| Compound | Symmetry | System | Method | Remark | Result |
|---|---|---|---|---|---|
| diamond cubic Si | Fd-3m | Au on Si's site next to C on Si's site, charge +1, Cs but nearly C3v symmetry, local vibrational mode: the highest of 2, mainly a stretch of Si-C | r2SCAN | - | harmonic isotope shift ν(¹³C) − ν(¹²C) for substitution of the defect C atom -20.1 cm-1; Δω_harm (²⁸Si→³⁰Si, one Si at 1.93 Å from defect C) -3.2 cm-1 |
| gallium nitride | - | complex formed by substitutional boron on the gallium site and substitutional fluorine on the nitrogen site (B_Ga–F_N), charge +2, Cs symmetry, local vibrational mode: the highest of 9 | r2SCAN | - | harmonic vibrational frequency shift on substituting ¹⁰B for the defect's ¹¹B 31.2 cm-1 |
| 4H-SiC | P63mc | B on Si's site next to F on C's site, 4H polytype, charge +2, Cs symmetry, local vibrational mode: the 2nd highest of 2, mostly of atoms other than the defect's B and F, in a phonon gap | r2SCAN | its lab check passed, but had no case like this | harmonic vibrational frequency shift on substituting ¹⁰B for the defect's ¹¹B 0.8 cm-1 |
| monoclinic HfO2 | P21/c | interstitial H next to interstitial O, charge -1, C1 symmetry, local vibrational mode: the 2nd highest of 3, a bend or wag of H across its bond to O | r2SCAN | - | harmonic ¹⁶O → ¹⁸O isotope shift for the defect O atom -1.7 cm-1 |
| beta-Si3N4 | P63/m | C on N's site next to interstitial O, charge +1, Cs symmetry, local vibrational mode: the 2nd highest of 2, in a phonon gap | r2SCAN | its lab check passed, but had no case like this | harmonic isotope shift ν(¹³C) − ν(¹²C) for substitution of the defect C atom -8.6 cm-1; harmonic ¹⁶O → ¹⁸O isotope shift for the defect O atom -14.9 cm-1; Δω_harm (²⁸Si→³⁰Si, one Si at 1.63 Å from defect O) -8.2 cm-1 |
| alpha-quartz silica | P3_221 | complex formed by substitutional nitrogen on the oxygen site and a lithium interstitial (N_O–Li_i), charge +1, C1 symmetry, local vibrational mode: the only one, in a phonon gap | r2SCAN | its lab check passed, but had no case like this | isotopic shift in harmonic frequency on replacing the defect's ¹⁴N with ¹⁵N -13.9 cm-1; Δω_harm (¹⁶O → ¹⁸O at a nearby O site) -28.0 cm-1 |